Simulation summary

C diffusion along the Σ17 (410)[001] symmetric tilt grain boundary in fcc Cu
functional: PBEsol
remark: the same calculation in r2SCAN missed its lab check
relative energy of substitutional C, referenced to the most stable C state there: 0.74 eV
energy difference between interstitial C and the most stable state of C there: 0.00 eV